First-principles data

[PBEsol on HSE06 geometries] HfO2 (Pca21), nearest-neighbor Si_Hf–O_i pair, charge +1, spin 1/2, about C1 symmetry, nucleus: O with 4 Hf at 2.10 to 2.27 Å, 3.47 Å from the atom with the most spin (remark: the electron may be partly the host's own): isotropic ¹⁷O hyperfine coupling a = -7.65 MHz, axial ¹⁷O hyperfine coupling b (A∥ = a + 2b) = -7.47 MHz, quadrupole coupling eQVzz/h of ¹⁷O = -1.30 MHz, net spin on the atom (in its Voronoi cell) = 0.045 electrons